Calculated properties

At the r2SCAN+rVV10 level, Tl3PS4 (thallium tetrathiophosphate) (Pnma) shows a Tl-projected mean phonon frequency of 44 1/cm, a P-projected mean phonon frequency of 394 1/cm and a S-projected mean phonon frequency of 218 1/cm.